Calculated properties

Calculations on the O atom (of those within 4 Å) whose 1s level changes most at an O vacancy (charge +2) in InGaZnO4 with an amorphous structure with DFT (r2SCAN) (remark: such values missed their lab check; a learned potential made the glass; some sites include a lasting rearrangement of the glass) yield a mean absolute ¹⁷O NQCC (C_Q) of 64 oxygen sites of 3.69 MHz, a smallest magnitude of C_Q = e²qQ/h for ¹⁷O among 64 sites of 0.98 MHz, a largest absolute ¹⁷O quadrupole coupling constant C_Q among 64 sites of 6.93 MHz, a standard deviation (1σ) of the magnitude of the ¹⁷O quadrupolar coupling constant C_Q over 64 sites of 1.41 MHz, an unsigned ¹⁷O QCC (C_Q), avg. of the 3 O(2 Ga, 2 Zn) sites of 3.21 MHz and an unsigned ¹⁷O QCC (C_Q), avg. of the 4 O(2 In, 1 Ga) sites of 4.68 MHz. Calculations on the O atom (of those within 4 Å) whose 1s level changes most at an O vacancy holding one H (charge -1; with two electrons trapped on metals) in amorphous In-Ga-Zn oxide (In:Ga:Zn = 2:1:1) with DFT (r2SCAN) (remark: such values missed their lab check; a learned potential made the glass; most sites may ionize in a larger cell; some sites aren't minima in HSE06; some sites include a lasting rearrangement of the glass; most sites are probably less stable than at charge +1) yield a mean absolute ¹⁷O NQCC (C_Q) of 17 oxygen sites of 4.13 MHz, a smallest magnitude of C_Q = e²qQ/h for ¹⁷O among 17 sites of 1.59 MHz, a largest absolute ¹⁷O quadrupole coupling constant C_Q among 17 sites of 6.13 MHz, a standard deviation (1σ) of the magnitude of the ¹⁷O quadrupolar coupling constant C_Q over 17 sites of 1.38 MHz, an unsigned ¹⁷O QCC (C_Q), avg. of the 4 O(2 In, 1 Ga) sites of 5.07 MHz and a size of the quadrupole coupling C_Q of ¹⁷O (mean over the 3 sites where it's bonded to 3 In) of 5.25 MHz. Calculations on the O atom (of those within 4 Å) whose 1s level changes most at an O vacancy holding one H (charge -1; with two electrons trapped on metals) in amorphous Ga-Zn oxide (Ga:Zn = 1:5) with HSE06 on r²SCAN geometries (remark: such values missed their lab check; a learned potential made the glass; some sites may ionize in a larger cell; most sites are probably less stable than at charge +1) yield a mean absolute ¹⁷O NQCC (C_Q) of 6 oxygen sites of 2.99 MHz, a smallest magnitude of C_Q = e²qQ/h for ¹⁷O among 6 sites of 1.09 MHz, a largest absolute ¹⁷O quadrupole coupling constant C_Q among 6 sites of 4.22 MHz and a standard deviation (1σ) of the magnitude of the ¹⁷O quadrupolar coupling constant C_Q over 6 sites of 1.33 MHz. Calculations on a hydroxyl's O at interstitial H (charge -1; with two electrons trapped on metals) in amorphous oxide with a metal composition of In:Ga:Zn = 10:1:1 with LAK on r²SCAN geometries (remark: such values missed their lab check; a learned potential made the glass; most sites may ionize in a larger cell; some sites aren't minima in HSE06; most sites include a lasting rearrangement of the glass; most sites are probably less stable than at charge +1) yield a size of the quadrupole coupling C_Q of ¹⁷O (mean over the 7 sites where it's bonded to 3 In) of 5.89 MHz. Calculations on a hydroxyl's O at interstitial H (charge -1; with two electrons trapped on metals) in amorphous oxide with a metal composition of In:Ga:Zn = 5:1:3 with DFT (r2SCAN) (remark: such values missed their lab check; a learned potential made the glass; most sites may ionize in a larger cell; some sites aren't minima in HSE06; most sites include a lasting rearrangement of the glass; most sites are probably less stable than at charge +1) yield a mean absolute ¹⁷O NQCC (C_Q) of 16 oxygen sites of 4.58 MHz, a smallest magnitude of C_Q = e²qQ/h for ¹⁷O among 16 sites of 1.80 MHz, a largest absolute ¹⁷O quadrupole coupling constant C_Q among 16 sites of 6.47 MHz, a standard deviation (1σ) of the magnitude of the ¹⁷O quadrupolar coupling constant C_Q over 16 sites of 1.10 MHz, an unsigned ¹⁷O QCC (C_Q), avg. of the 6 O(2 In, 1 Zn) sites of 4.42 MHz and a size of the quadrupole coupling C_Q of ¹⁷O (mean over the 3 sites where it's bonded to 3 In) of 4.74 MHz. Calculations on the O atom (of those within 4 Å) whose 1s level changes most at interstitial H (charge -1) in amorphous oxide with a metal composition of In:Ga:Zn = 1:1:2 with HSE06 on r²SCAN geometries (remark: such values missed their lab check; a learned potential made the glass; some sites include a lasting rearrangement of the glass; most sites probably have a lower form) yield a mean absolute ¹⁷O NQCC (C_Q) of 21 oxygen sites of 3.14 MHz, a smallest magnitude of C_Q = e²qQ/h for ¹⁷O among 21 sites of 1.16 MHz, a largest absolute ¹⁷O quadrupole coupling constant C_Q among 21 sites of 5.01 MHz, a standard deviation (1σ) of the magnitude of the ¹⁷O quadrupolar coupling constant C_Q over 21 sites of 0.95 MHz, an unsigned ¹⁷O QCC (C_Q), avg. of the 5 O(2 In, 2 Zn) sites of 2.70 MHz and a size of the quadrupole coupling C_Q of ¹⁷O (mean over the 4 sites where it's bonded to 1 In, 1 Ga and 2 Zn) of 3.10 MHz. Calculations on the O atom (of those within 4 Å) whose 1s level changes most at interstitial H (charge -1) in indium zinc oxide (amorphous, 1 In per 5 Zn) with HSE06 on r²SCAN geometries (remark: such values missed their lab check; a learned potential made the glass; most sites probably have a lower form) yield a mean absolute ¹⁷O NQCC (C_Q) of 8 oxygen sites of 3.09 MHz, a smallest magnitude of C_Q = e²qQ/h for ¹⁷O among 8 sites of 2.00 MHz, a largest absolute ¹⁷O quadrupole coupling constant C_Q among 8 sites of 5.74 MHz and a standard deviation (1σ) of the magnitude of the ¹⁷O quadrupolar coupling constant C_Q over 8 sites of 1.21 MHz. Calculations on the O atom (of those within 4 Å) whose 1s level changes most at interstitial H (charge -1) in gallium zinc oxide (amorphous, 5 Ga per 1 Zn) with LAK on r²SCAN geometries (remark: such values missed their lab check; a learned potential made the glass; some sites include a lasting rearrangement of the glass; most sites probably have a lower form) yield a mean absolute ¹⁷O NQCC (C_Q) of 8 oxygen sites of 4.74 MHz, a smallest magnitude of C_Q = e²qQ/h for ¹⁷O among 8 sites of 2.70 MHz, a largest absolute ¹⁷O quadrupole coupling constant C_Q among 8 sites of 5.64 MHz, a standard deviation (1σ) of the magnitude of the ¹⁷O quadrupolar coupling constant C_Q over 8 sites of 0.92 MHz, an unsigned ¹⁷O QCC (C_Q), avg. of the 3 O(2 Ga, 1 Zn) sites of 4.28 MHz and a size of the quadrupole coupling C_Q of ¹⁷O (mean over the 5 sites where it's bonded to 3 Ga) of 5.01 MHz. With LAK on r²SCAN geometries, we obtain for the O atom (of those within 4 Å) whose 1s level changes most at an O vacancy holding one H (charge -1; with two electrons trapped on metals) in amorphous oxide with a metal composition of In:Ga:Zn = 3:1:1 (remark: such values missed their lab check; a learned potential made the glass; most sites may ionize in a larger cell; some sites include a lasting rearrangement of the glass; most sites are probably less stable than at charge +1) a mean absolute ¹⁷O NQCC (C_Q) of 9 oxygen sites of 3.42 MHz, a smallest magnitude of C_Q = e²qQ/h for ¹⁷O among 9 sites of 1.84 MHz, a largest absolute ¹⁷O quadrupole coupling constant C_Q among 9 sites of 5.04 MHz and a standard deviation (1σ) of the magnitude of the ¹⁷O quadrupolar coupling constant C_Q over 9 sites of 1.07 MHz. With LAK on r²SCAN geometries, we obtain for the O atom (of those within 4 Å) whose 1s level changes most at an O vacancy holding two H (charge 0) in amorphous In-Ga-Zn oxide (In:Ga:Zn = 3:1:2) (remark: such values missed their lab check; a learned potential made the glass; some sites include a lasting rearrangement of the glass) a mean absolute ¹⁷O NQCC (C_Q) of 5 oxygen sites of 3.39 MHz, a smallest magnitude of C_Q = e²qQ/h for ¹⁷O among 5 sites of 1.50 MHz, a largest absolute ¹⁷O quadrupole coupling constant C_Q among 5 sites of 5.59 MHz and a standard deviation (1σ) of the magnitude of the ¹⁷O quadrupolar coupling constant C_Q over 5 sites of 1.81 MHz. With HSE06 on r²SCAN geometries, we obtain for the O atom (of those within 4 Å) whose 1s level changes most at an O vacancy holding one H (charge -1; with two electrons trapped on metals) in amorphous Ga-Zn oxide (Ga:Zn = 1:2) (remark: such values missed their lab check; a learned potential made the glass; some sites may ionize in a larger cell; some sites include a lasting rearrangement of the glass; most sites are probably less stable than at charge +1) a mean absolute ¹⁷O NQCC (C_Q) of 5 oxygen sites of 3.80 MHz, a smallest magnitude of C_Q = e²qQ/h for ¹⁷O among 5 sites of 2.65 MHz, a largest absolute ¹⁷O quadrupole coupling constant C_Q among 5 sites of 5.90 MHz and a standard deviation (1σ) of the magnitude of the ¹⁷O quadrupolar coupling constant C_Q over 5 sites of 1.37 MHz. Calculations on the O atom (of those within 4 Å) whose 1s level changes most at an O vacancy (charge 0) in amorphous oxide with a metal composition of In:Ga:Zn = 1:4:1 with HSE06 on r²SCAN geometries (remark: such values missed their lab check; a learned potential made the glass; some sites include a lasting rearrangement of the glass) yield a mean absolute ¹⁷O NQCC (C_Q) of 8 oxygen sites of 5.05 MHz, a smallest magnitude of C_Q = e²qQ/h for ¹⁷O among 8 sites of 2.77 MHz, a largest absolute ¹⁷O quadrupole coupling constant C_Q among 8 sites of 7.29 MHz and a standard deviation (1σ) of the magnitude of the ¹⁷O quadrupolar coupling constant C_Q over 8 sites of 1.43 MHz. Calculations on the O atom (of those within 4 Å) whose 1s level changes most at interstitial H (charge -1) in amorphous oxide with a metal composition of In:Ga:Zn = 1:1:4 with LAK on r²SCAN geometries (remark: such values missed their lab check; a learned potential made the glass; some sites include a lasting rearrangement of the glass; most sites probably have a lower form) yield a mean absolute ¹⁷O NQCC (C_Q) of 16 oxygen sites of 3.38 MHz, a smallest magnitude of C_Q = e²qQ/h for ¹⁷O among 16 sites of 0.90 MHz, a largest absolute ¹⁷O quadrupole coupling constant C_Q among 16 sites of 4.51 MHz, a standard deviation (1σ) of the magnitude of the ¹⁷O quadrupolar coupling constant C_Q over 16 sites of 1.03 MHz, an unsigned ¹⁷O QCC (C_Q), avg. of the 3 O(1 In, 2 Zn) sites of 3.57 MHz and an unsigned ¹⁷O QCC (C_Q), avg. of the 3 O(1 In, 3 Zn) sites of 3.16 MHz. Calculations on the O atom (of those within 4 Å) whose 1s level changes most at interstitial H (charge -1) in gallium zinc oxide (amorphous, 2 Ga per 1 Zn) with LAK on r²SCAN geometries (remark: such values missed their lab check; a learned potential made the glass; most sites include a lasting rearrangement of the glass; most sites probably have a lower form) yield a mean absolute ¹⁷O NQCC (C_Q) of 6 oxygen sites of 4.01 MHz, a smallest magnitude of C_Q = e²qQ/h for ¹⁷O among 6 sites of 2.85 MHz, a largest absolute ¹⁷O quadrupole coupling constant C_Q among 6 sites of 4.93 MHz and a standard deviation (1σ) of the magnitude of the ¹⁷O quadrupolar coupling constant C_Q over 6 sites of 0.94 MHz. Calculations on the O atom (of those within 4 Å) whose 1s level changes most at an O vacancy (charge 0) in amorphous oxide with a metal composition of In:Ga:Zn = 2:3:1 with HSE06 on r²SCAN geometries (remark: such values missed their lab check; a learned potential made the glass; some sites may ionize in a larger cell) yield a mean absolute ¹⁷O NQCC (C_Q) of 7 oxygen sites of 4.26 MHz, a smallest magnitude of C_Q = e²qQ/h for ¹⁷O among 7 sites of 3.14 MHz, a largest absolute ¹⁷O quadrupole coupling constant C_Q among 7 sites of 5.84 MHz and a standard deviation (1σ) of the magnitude of the ¹⁷O quadrupolar coupling constant C_Q over 7 sites of 0.94 MHz. With LAK on r²SCAN geometries, we obtain for the O atom (of those within 4 Å) whose 1s level changes most at an O vacancy (charge +2) in indium zinc oxide (amorphous, 2 In per 1 Zn) (remark: such values missed their lab check; a learned potential made the glass; some sites include a lasting rearrangement of the glass) a mean absolute ¹⁷O NQCC (C_Q) of 8 oxygen sites of 2.41 MHz, a smallest magnitude of C_Q = e²qQ/h for ¹⁷O among 8 sites of 1.36 MHz, a largest absolute ¹⁷O quadrupole coupling constant C_Q among 8 sites of 4.67 MHz, a standard deviation (1σ) of the magnitude of the ¹⁷O quadrupolar coupling constant C_Q over 8 sites of 1.06 MHz, an unsigned ¹⁷O QCC (C_Q), avg. of the 3 O(3 In, 1 Zn) sites of 1.91 MHz and a size of the quadrupole coupling C_Q of ¹⁷O (mean over the 3 sites where it's bonded to 4 In) of 2.21 MHz.